Computed values

compound & symmetry & functional & result \\
\hline
Mn2CoO3 & Immm, orthorhombic & rigid-ion Morse (force field) & volume 10.5 Å³/atom \\
KO & P-62m, hexagonal & DFT-PBE & computed band gap 2.04 eV \\